formula & space group & case & method & remark & ionization potential [eV] & experimental value \\
\hline
InGa$_2$P$_3$ (110) & Cmc2$_1$ & slab thickness = 7.7 Å & PBEsol & - & 5.54 & - \\
zinc-blende HgS (110) & - & slab thickness = 4.2 Å & PBEsol & - & 5.52 & HgS (phase not stated): ionisation energy 5.9 eV (photoelectric threshold) \\
In$_3$PAs$_2$ (11$\bar{2}$0) & P3m1 & slab thickness = 8.5 Å & PW91 & - & 5.04 & - \\
MoW2Te6 & - & sheet & LAK & - & 4.70 & - \\
tetragonal HfO$_2$ (100) & - & slab thickness = 7.1 Å & PBE & - & 5.74 & - \\
In2O3 & C2/m & (100) surface, 11.6 Å film & PW91 & - & 6.40 & In2O3 (Ia-3): ionisation energy 8.15 eV \\
CaCN$_2$ (11$\bar{2}$0) & R$\bar{3}$m & slab thickness = 7.4 Å & HSE06@PBE & - & 5.46 & - \\
Si5C & Imm2 & (100) surface, 3.5 Å film & PBEsol & - & 5.21 & - \\
GeAsSe & Pnna & 2D sheet, number of layers: 3 & PBEsol+D3(BJ) & - & 5.30 & - \\
Ga$_2$PAs (11$\bar{2}$0) & P3m1 & slab thickness = 5.9 Å & LDA & - & 5.56 & - \\
wurtzite MgO (10$\bar{1}$0) & P6$_3$mc & slab thickness = 5.7 Å & TPSS & - & 5.55 & MgO (Fm-3m): ionisation energy 9.1 eV (UPS) \\
ZrGeO$_4$ (100) & I$\bar{4}$m2 & slab thickness = 7.7 Å & HSEsol & - & 7.90 & - \\
LaYO$_3$ (11$\bar{2}$0) & P3m1 & slab thickness = 3.8 Å & PBEsol & - & 4.42 & - \\
CdInAlO$_4$ (11$\bar{2}$0) & R3m & slab thickness = 6.7 Å & HSE06 & - & 7.05 & - \\
AlGa$_5$Se$_6$ & - & 2D sheet & PBE & doubtful & 5.76 & - \\
TiO$_2$ (10$\bar{1}$1) & P3$_1$21 & slab thickness = 7.8 Å & HSE06 & - & 8.94 & TiO2 (anatase, I41/amd): ionisation energy 7.3 eV (valence band maximum relative to vacuum) \\
CaCl$_2$ (110) & Fm$\bar{3}$m & slab thickness = 9.4 Å & PBE & - & 6.30 & - \\
Al$_3$Sb$_2$P (110) & Cmc2$_1$ & slab thickness = 12.5 Å & SCAN & - & 5.36 & - \\
wurtzite CdTe (10$\bar{1}$0) & - & slab thickness = 4.0 Å & HSE06@PBE & - & 5.73 & CdTe (phase not stated): ionisation energy 5.78 eV (p-type, quoted as hole affinity) \\
Al$_2$SeS & P6$_3$mc & 2D sheet, number of layers: 2 & r2SCAN+rVV10 & - & 6.05 & - \\
Bi3Sb3Se4Te5 & Cm & sheet, 2 layers & PBE+D3(BJ) & doubtful & 4.88 & - \\
In$_3$P$_2$As (11$\bar{2}$0) & P3m1 & slab thickness = 6.4 Å & LDA & - & 5.28 & - \\
In$_2$Ga$_2$Se$_3$Te & Pm & 2D sheet, number of layers: 2 & PBEsol+D3(BJ) & doubtful & 5.14 & - \\
AlVC$_2$ (11$\bar{2}$0) & R3m & slab thickness = 4.9 Å & PBE & - & 4.05 & - \\